Calculated properties

With DFT-r2SCAN, we obtain for Ca2Pd3Ge4Si in P-4m2 an electron occupation of the 4d subshell per palladium atom of 9.3, a normalized first moment of the occupied Pd 4d projected density of states about E<sub>F</sub> of -3.63 eV, an electron occupation of the 4s subshell per germanium atom of 1.5, a normalized first moment of the occupied Ge 4s projected density of states about E<sub>F</sub> of -8.76 eV, an electron occupation of the 4p subshell per germanium atom of 3.0 and a normalized first moment of the occupied Ge 4p projected density of states about E<sub>F</sub> of -3.43 eV.